According to HSE06 + spin-orbit coupling, the In0.1875Ga0.8125As0.6875Sb0.3125–GaSb0.625As0.375 heterointerface (substrate: InP(001)) has a conduction band lineup (GaSb0.625As0.375 measured from In0.1875Ga0.8125As0.6875Sb0.3125) of 0.303 eV, a valence band lineup (In0.1875Ga0.8125As0.6875Sb0.3125 measured from GaSb0.625As0.375) of -0.224 eV, a theoretical energy gap of In0.1875Ga0.8125As0.6875Sb0.3125 of 0.569 eV and a theoretical energy gap of GaSb0.625As0.375 of 0.648 eV. According to r2SCAN+rVV10 with HSE06 band edges, orthorhombic CaZrO3(010) with a cubic KMgF3(100) overlayer has a valence band lineup (KMgF3 measured from CaZrO3) of -3.36 eV and a conduction band lineup (KMgF3 measured from CaZrO3) of 0.806 eV. At the r2SCAN+rVV10 level, a SiO2(001) [P41212]/orthorhombic SrGd2O4(001) stack, coincidence cell 2 shows a separation work of 2.50 J/m^2, a minimum distance across the interface d_min of 1.62 Å and an interfacial dipole of 3.08 eV. According to r2SCAN+rVV10, Fm-3m Co2FeAl(111) on P-3m1 BaMg2Sb2(0001) (remark: this method failed a lab check: work of separation) has a separation work of 2.26 J/m^2. At the r2SCAN level, Pt3Au/a-Al2O3 (remark: a learned potential made the glass; this method failed a lab check: effective work function on HfO₂) shows an effective work function of 5.06 eV. According to r2SCAN with HSE06 band edges, the Sb–In2AsP(001) interface (remark: this method failed a lab check: a barrier's change between two contacts on one III–V crystal; this method failed a lab check: a barrier's change between two nitrides or other such compounds on Si or Ge) has an electron injection barrier of 0.152 eV and a hole injection barrier of 0.599 eV. At the r2SCAN+rVV10 level, a perovskite LaLuO3(001)/orthorhombic ScAlN2(010) [wurtzite (10-10)] stack shows a separation work of 1.99 J/m^2, a minimum distance across the interface d_min of 2.08 Å and an interfacial dipole of -0.158 eV. According to r2SCAN+rVV10, P-3m1 MgCl2(0001) on P-6m2 GaSe(0001) has a separation work of 0.213 J/m^2, a minimum distance across the interface d_min of 3.85 Å and an interfacial dipole of -0.0397 eV. According to r2SCAN+rVV10 with HSE06 band edges, Fm-3m NaBr(100) on R-3m NaYS2(10-14) has a valence band lineup (NaBr measured from NaYS2) of -1.42 eV and a conduction band lineup (NaBr measured from NaYS2) of 0.738 eV. At the r2SCAN+rVV10 with HSE06 band edges level, cubic CsF(100) with a zinc-blende AlSb(110) overlayer shows a valence band lineup (AlSb measured from CsF) of 1.84 eV and a conduction band lineup (AlSb measured from CsF) of -3.95 eV. At the r2SCAN+rVV10 with HSE06 band edges level, Ta(110) on ZrO2(110) (polar orthorhombic hafnia structure) shows an electron injection barrier of 1.35 eV. According to r2SCAN+rVV10, a C49 ZrSi2(010)/cubic LiBr(100) stack (remark: this method failed a lab check: work of separation) has a separation work of 0.684 J/m^2. At the r2SCAN+rVV10 with HSE06 band edges level, orthorhombic BaI2(001) with a rock-salt KF(100) overlayer, coincidence cell 2 shows a valence band lineup (KF measured from BaI2) of -3.42 eV and a conduction band lineup (KF measured from BaI2) of 1.08 eV. At the r2SCAN+rVV10 level, Fm-3m YB12(110) on Fm-3m SrO(100), fit 2 shows a minimum distance across the interface d_min of 1.50 Å and an interfacial dipole of 2.35 eV. According to r2SCAN, D022 NbAl3 [I4/mmm, no. 139] has a net magnetic moment μ of 0.00 μ_B/atom. According to r2SCAN+rVV10 with HSE06 band edges, monoclinic CaGa4O7(20-1) with a cubic BaF2(111) overlayer has a valence band lineup (BaF2 measured from CaGa4O7) of -2.52 eV and a conduction band lineup (BaF2 measured from CaGa4O7) of 1.83 eV. According to r2SCAN+rVV10, an orthorhombic TiSi(210)/tetragonal SnO2(100) stack has a minimum distance across the interface d_min of 1.69 Å and an interfacial dipole of -1.58 eV. According to r2SCAN+rVV10 with HSE06 band edges, rhombohedral SmSI(0001) with a trigonal MgBr2(0001) overlayer (remark: 4f levels left out) has a valence band lineup (MgBr2 measured from SmSI) of -1.36 eV and a conduction band lineup (MgBr2 measured from SmSI) of 0.922 eV. At the r2SCAN+rVV10 level, a hexagonal MnSb(10-10)/cubic NaBr(100) stack, coincidence cell 2 (remark: this method failed a lab check: work of separation) shows a separation work of 0.168 J/m^2. At the r2SCAN+rVV10 with HSE06 band edges level, P-3m1 MgI2(0001) on P63/mmc MoS2(0001) shows a valence band lineup (MgI2 measured from MoS2) of -1.05 eV and a conduction band lineup (MgI2 measured from MoS2) of 1.64 eV. According to a dielectric-dependent hybrid + spin-orbit coupling, the Ag0.5K0.5TaO3–AgSbO3 heterointerface (substrate: LSAT(001)) has a valence band lineup (Ag0.5K0.5TaO3 measured from AgSbO3) of -0.245 eV, a theoretical energy gap of Ag0.5K0.5TaO3 of 3.32 eV and a theoretical energy gap of AgSbO3 of 1.09 eV. At the r2SCAN+rVV10 level, a cubic CuI(110)/tetragonal PbTiO3(100) stack shows a separation work of 0.378 J/m^2, a minimum distance across the interface d_min of 1.96 Å and an interfacial dipole of 0.825 eV. According to r2SCAN+rVV10, a tetragonal Pb2ZrTiO6(110) [perovskite (100)]/orthorhombic Ba2ZnAs2(110) stack has a separation work of 0.872 J/m^2, a minimum distance across the interface d_min of 2.67 Å and an interfacial dipole of 0.507 eV. According to r2SCAN+rVV10 with HSE06 band edges, Pm-3m KMgF3(110) on Fm-3m BaF2(111) has a valence band lineup (KMgF3 measured from BaF2) of -0.652 eV and a conduction band lineup (KMgF3 measured from BaF2) of 0.311 eV.